Relaxed structures from a DFT study of the reaction AsH2C(CH3)3(g) + Cl* → AsHC(CH3)3* + HCl(g) (exchange with a surface group; the molecule's H atom bonds to the surface group's Cl atom, and the rest of the molecule stays on the surface) at a surface In atom on otherwise clean InP(110)

They can include metastable forms and reference structures, such as a clean host or a free molecule. Learned potentials proposed many of the starting structures, and made any amorphous part.

A slab (ClH13In30P30), relaxed in r2SCAN+rVV10 with the first 24 atoms held:
74
Lattice="12.4857 0 0 0 11.7716 0 0 0 27.5" pbc="T T F"
H 0 1.01 6
H 4.162 1.01 6
H 8.324 1.01 6
H 0 6.896 6
H 4.162 6.896 6
H 8.324 6.896 6
H 2.081 3.589 6.261
H 6.243 3.589 6.261
H 10.405 3.589 6.261
H 2.081 9.475 6.261
H 6.243 9.475 6.261
H 10.405 9.475 6.261
In 0 0 7.429
In 4.162 0 7.429
In 8.324 0 7.429
P 2.081 4.414 7.429
P 6.243 4.414 7.429
P 10.405 4.414 7.429
In 0 5.886 7.429
In 4.162 5.886 7.429
In 8.324 5.886 7.429
P 2.081 10.3 7.429
P 6.243 10.3 7.429
P 10.405 10.3 7.429
P 0.003 1.385 9.538
P 4.164 1.382 9.541
P 8.322 1.398 9.525
In 2.085 2.858 9.464
In 6.238 2.868 9.48
In 10.408 2.863 9.478
P 0.002 7.288 9.525
P 4.163 7.27 9.538
P 8.32 7.274 9.536
In 2.093 8.755 9.484
In 6.237 8.752 9.48
In 10.398 8.751 9.477
P 2.086 4.325 11.555
P 6.243 4.304 11.591
P 10.402 4.31 11.589
In 4.178 5.799 11.605
In 8.318 5.792 11.588
In 12.479 5.793 11.559
P 2.085 10.176 11.613
P 6.255 10.189 11.593
P 10.393 10.196 11.584
In 0.002 11.657 11.579
In 4.168 11.661 11.59
In 8.321 11.692 11.574
In 2.097 2.804 13.609
P 12.481 7.316 13.626
P 4.182 1.373 13.684
P 8.304 1.416 13.652
P 12.474 1.392 13.659
In 10.392 2.865 13.73
P 4.178 7.246 13.682
P 8.316 7.261 13.688
In 6.231 8.755 13.748
In 10.377 8.768 13.734
In 6.223 2.916 13.766
In 2.125 8.746 13.784
In 12.306 5.484 15.3
In 0.004 11.261 15.309
In 8.316 11.292 15.303
In 8.299 5.378 15.368
In 4.169 11.241 15.353
P 2.111 4.437 15.594
In 4.389 5.751 15.738
P 6.264 4.095 16.015
P 10.381 4.111 15.998
P 2.069 10.03 16.001
P 6.266 10.024 15.978
P 10.396 10.045 15.954
H 1.96 3.559 16.695
Cl 4.107 7.138 17.65

A slab (AsC4ClH24In30P30), relaxed in r2SCAN+rVV10 with the first 24 atoms held:
90
Lattice="12.4857 0 0 0 11.7716 0 0 0 27.5" pbc="T T F"
H 0 1.01 6
H 4.162 1.01 6
H 8.324 1.01 6
H 0 6.896 6
H 4.162 6.896 6
H 8.324 6.896 6
H 2.081 3.589 6.261
H 6.243 3.589 6.261
H 10.405 3.589 6.261
H 2.081 9.475 6.261
H 6.243 9.475 6.261
H 10.405 9.475 6.261
In 0 0 7.429
In 4.162 0 7.429
In 8.324 0 7.429
P 2.081 4.414 7.429
P 6.243 4.414 7.429
P 10.405 4.414 7.429
In 0 5.886 7.429
In 4.162 5.886 7.429
In 8.324 5.886 7.429
P 2.081 10.3 7.429
P 6.243 10.3 7.429
P 10.405 10.3 7.429
P 4.163 1.381 9.537
P 8.322 1.395 9.533
P 12.483 1.387 9.54
In 2.086 2.851 9.458
In 6.237 2.864 9.481
In 10.403 2.864 9.48
P 4.164 7.275 9.532
P 8.326 7.272 9.535
P 12.483 7.285 9.525
In 6.245 8.749 9.477
In 2.086 8.753 9.483
In 10.399 8.757 9.481
P 2.079 4.317 11.552
P 6.247 4.29 11.608
P 10.394 4.298 11.605
In 4.179 5.778 11.575
In 8.313 5.793 11.589
In 12.471 5.781 11.553
P 2.085 10.19 11.596
P 6.255 10.195 11.581
P 10.396 10.207 11.588
In 0.003 11.671 11.593
In 4.173 11.666 11.595
In 8.319 11.696 11.592
In 2.134 2.775 13.594
P 0.001 7.326 13.603
P 4.173 7.283 13.627
P 4.186 1.327 13.682
P 0.005 1.378 13.698
P 8.303 1.386 13.699
In 10.396 2.835 13.74
P 8.295 7.297 13.665
In 10.377 8.771 13.73
In 6.206 2.868 13.775
In 2.12 8.792 13.771
In 6.21 8.82 13.761
In 8.306 5.407 15.317
In 12.283 5.497 15.262
In 0.003 11.236 15.357
In 8.288 11.256 15.368
In 4.389 5.68 15.548
P 2.102 4.446 15.572
In 4.117 11.519 15.707
P 6.283 4.117 16.017
P 10.372 4.128 15.995
P 2.071 10.005 15.983
P 6.2 10.045 15.987
P 10.387 10.014 15.973
H 2.039 3.554 16.671
Cl 3.882 1.373 17.505
H 4.02 8.708 17.73
As 4.286 7.235 17.826
H 1.452 6.17 17.94
H 5.615 7.263 18.53
H 1.425 7.853 18.493
H 3.262 4.561 18.744
C 1.644 6.826 18.793
C 3.077 6.67 19.298
C 3.4 5.212 19.611
H 0.951 6.546 19.592
H 4.426 5.089 19.962
H 3.114 8.616 20.272
H 2.732 4.854 20.4
C 3.324 7.57 20.503
H 4.352 7.494 20.862
H 2.66 7.266 21.319

A slab (AsC4ClH24In30P30), relaxed in r2SCAN+rVV10 with the first 24 atoms held:
90
Lattice="12.4857 0 0 0 11.7716 0 0 0 27.5" pbc="T T F"
H 0 1.01 6
H 4.162 1.01 6
H 8.324 1.01 6
H 0 6.896 6
H 4.162 6.896 6
H 8.324 6.896 6
H 2.081 3.589 6.261
H 6.243 3.589 6.261
H 10.405 3.589 6.261
H 2.081 9.475 6.261
H 6.243 9.475 6.261
H 10.405 9.475 6.261
In 0 0 7.429
In 4.162 0 7.429
In 8.324 0 7.429
P 2.081 4.414 7.429
P 6.243 4.414 7.429
P 10.405 4.414 7.429
In 0 5.886 7.429
In 4.162 5.886 7.429
In 8.324 5.886 7.429
P 2.081 10.3 7.429
P 6.243 10.3 7.429
P 10.405 10.3 7.429
P 0.002 1.385 9.538
P 4.164 1.377 9.541
P 8.323 1.397 9.528
In 2.088 2.852 9.46
In 6.236 2.864 9.478
In 10.407 2.862 9.478
P 0.002 7.287 9.524
P 4.164 7.27 9.54
P 8.324 7.274 9.534
In 6.241 8.749 9.477
In 2.092 8.755 9.486
In 10.399 8.753 9.477
P 2.086 4.322 11.551
P 6.245 4.304 11.59
P 10.405 4.306 11.594
In 4.179 5.796 11.607
In 8.321 5.79 11.586
In 12.48 5.79 11.557
P 2.086 10.178 11.614
P 6.255 10.185 11.59
P 10.394 10.2 11.583
In 0.004 11.66 11.583
In 4.171 11.657 11.595
In 8.318 11.69 11.579
In 2.112 2.795 13.597
P 0.007 7.323 13.614
P 4.184 1.354 13.677
P 8.305 1.411 13.661
P 12.483 1.385 13.672
In 10.4 2.854 13.73
P 4.174 7.248 13.688
P 8.312 7.27 13.673
In 10.384 8.762 13.726
In 6.212 2.899 13.753
In 2.135 8.769 13.796
In 6.218 8.766 13.75
In 8.314 5.391 15.344
In 12.299 5.495 15.281
In 0.015 11.245 15.321
In 8.317 11.271 15.299
In 4.169 11.389 15.545
P 2.105 4.441 15.584
In 4.383 5.756 15.737
P 6.276 4.113 15.993
P 10.385 4.115 15.997
P 2.079 10.025 16.005
P 6.261 10.019 15.962
P 10.4 10.033 15.953
H 1.934 3.574 16.691
H 4.221 2.745 17.703
Cl 4.133 7.053 17.73
As 4.119 1.248 17.829
H 7.011 0.429 17.966
H 6.935 2.144 18.422
H 2.802 1.187 18.564
C 6.792 1.123 18.781
H 5.372 10.523 18.921
C 5.384 0.898 19.325
H 7.517 0.934 19.579
C 5.183 11.216 19.743
H 4.174 11.038 20.121
H 5.205 2.898 20.168
C 5.082 1.856 20.469
H 5.887 10.977 20.546
H 4.07 1.721 20.854
H 5.78 1.66 21.29

A slab (AsC4ClH24In30P30), relaxed in r2SCAN+rVV10 with the first 24 atoms held:
90
Lattice="12.4857 0 0 0 11.7716 0 0 0 27.5" pbc="T T F"
H 0 1.01 6
H 4.162 1.01 6
H 8.324 1.01 6
H 0 6.896 6
H 4.162 6.896 6
H 8.324 6.896 6
H 2.081 3.589 6.261
H 6.243 3.589 6.261
H 10.405 3.589 6.261
H 2.081 9.475 6.261
H 6.243 9.475 6.261
H 10.405 9.475 6.261
In 0 0 7.429
In 4.162 0 7.429
In 8.324 0 7.429
P 2.081 4.414 7.429
P 6.243 4.414 7.429
P 10.405 4.414 7.429
In 0 5.886 7.429
In 4.162 5.886 7.429
In 8.324 5.886 7.429
P 2.081 10.3 7.429
P 6.243 10.3 7.429
P 10.405 10.3 7.429
P 0.001 1.383 9.538
P 4.164 1.375 9.545
P 8.321 1.398 9.528
In 2.087 2.85 9.455
In 6.235 2.864 9.478
In 10.407 2.862 9.478
P 0 7.289 9.522
P 4.164 7.27 9.541
P 8.322 7.272 9.535
In 6.241 8.749 9.477
In 2.091 8.756 9.489
In 10.397 8.752 9.476
P 2.087 4.325 11.539
P 6.244 4.305 11.591
P 10.406 4.306 11.594
In 4.179 5.799 11.608
In 8.322 5.789 11.588
In 12.481 5.792 11.556
P 2.084 10.177 11.619
P 6.252 10.185 11.59
P 10.387 10.198 11.582
In -0.001 11.655 11.582
In 4.168 11.657 11.603
In 8.314 11.691 11.579
In 2.102 2.798 13.581
P 0.004 7.333 13.609
P 4.179 1.362 13.686
P 8.301 1.408 13.663
P 12.478 1.385 13.667
In 10.394 2.853 13.729
P 4.175 7.249 13.693
P 8.314 7.256 13.681
In 6.228 8.759 13.744
In 10.378 8.764 13.727
In 6.212 2.901 13.753
In 2.137 8.773 13.806
In 12.275 5.504 15.269
In 0.016 11.251 15.321
In 8.315 11.27 15.306
In 8.29 5.373 15.357
In 4.18 11.383 15.531
P 2.082 4.454 15.55
In 4.373 5.743 15.735
P 6.256 4.088 16.008
P 10.377 4.112 15.997
P 2.082 10.04 16.014
P 6.269 10.005 15.959
P 10.404 10.035 15.952
H 1.898 3.577 16.645
Cl 4.086 7.003 17.747
H 3.665 3.596 18.018
As 4.576 0.746 18.077
H 1.77 1.81 18.06
H 5.982 1.214 18.357
H 4.654 11.237 18.871
C 2.055 1.567 19.087
C 3.856 3.332 19.059
H 1.821 0.514 19.263
H 4.901 3.565 19.27
C 3.526 1.874 19.351
H 3.233 3.982 19.68
H 1.432 2.167 19.756
C 3.911 1.507 20.779
H 3.67 0.469 21.012
H 4.975 1.666 20.964
H 3.355 2.146 21.472

A slab (AsC4H23In30P30), relaxed in r2SCAN+rVV10 with the first 24 atoms held:
88
Lattice="12.4857 0 0 0 11.7716 0 0 0 27.5" pbc="T T F"
H 0 1.01 6
H 4.162 1.01 6
H 8.324 1.01 6
H 0 6.896 6
H 4.162 6.896 6
H 8.324 6.896 6
H 2.081 3.589 6.261
H 6.243 3.589 6.261
H 10.405 3.589 6.261
H 2.081 9.475 6.261
H 6.243 9.475 6.261
H 10.405 9.475 6.261
In 0 0 7.429
In 4.162 0 7.429
In 8.324 0 7.429
P 2.081 4.414 7.429
P 6.243 4.414 7.429
P 10.405 4.414 7.429
In 0 5.886 7.429
In 4.162 5.886 7.429
In 8.324 5.886 7.429
P 2.081 10.3 7.429
P 6.243 10.3 7.429
P 10.405 10.3 7.429
P -0.001 1.386 9.541
P 4.163 1.375 9.543
P 8.321 1.394 9.534
In 2.088 2.848 9.457
In 6.234 2.858 9.476
In 10.404 2.86 9.477
P 4.164 7.284 9.526
P 8.325 7.271 9.535
P 12.481 7.283 9.525
In 2.08 8.757 9.483
In 6.25 8.757 9.483
In 10.398 8.758 9.482
P 2.08 4.312 11.556
P 6.245 4.287 11.602
P 10.396 4.291 11.604
In 4.177 5.778 11.553
In 8.317 5.786 11.584
In 12.47 5.777 11.554
P 2.084 10.194 11.591
P 6.252 10.2 11.586
P 10.393 10.21 11.585
In 0 11.674 11.6
In 4.17 11.674 11.619
In 8.316 11.699 11.599
In 2.13 2.758 13.592
P 0.005 7.335 13.589
P 4.178 7.311 13.609
P 4.172 1.293 13.733
P 0 1.367 13.715
P 8.311 1.376 13.718
In 6.198 2.821 13.739
In 10.4 2.835 13.745
P 8.298 7.294 13.65
In 10.378 8.775 13.727
In 2.117 8.82 13.776
In 6.227 8.839 13.777
In 8.312 5.411 15.302
In 4.386 5.511 15.306
In 12.249 5.535 15.268
In 0.021 11.208 15.375
In 8.275 11.231 15.389
P 2.068 4.467 15.574
In 4.14 11.577 15.889
P 6.283 4.108 16.006
P 10.367 4.129 16
P 2.098 9.995 15.989
P 6.197 10.019 16.004
P 10.39 10.005 15.97
H 2.103 3.6 16.693
As 4.019 1.648 17.779
H 5.481 1.478 18.159
H 1.527 11.68 18.285
H 3.658 10.363 18.647
H 1.314 1.502 19.041
C 1.772 0.517 19.16
C 3.282 0.618 19.357
C 3.897 11.003 19.5
H 4.983 11.054 19.594
H 1.312 0.037 20.03
H 3.502 10.513 20.399
H 3.16 2.458 20.52
C 3.59 1.457 20.595
H 4.665 1.56 20.752
H 3.165 0.975 21.483
